Simulation summary

DFT-r2SCAN predicts that an O vacancy near the interface of amorphous Al2O3 on bixbyite In2O3(001) (1.9 Å into the amorphous Al2O3 from interface 1, at a site bonded to 3 Al) (remark: one site in one model; shallow levels aren't counted; includes a wider rearrangement of the stack; a lower structure may be missing) has a stable net charge for E_F anywhere between E_v and E_c of bixbyite In2O3 of 2 e.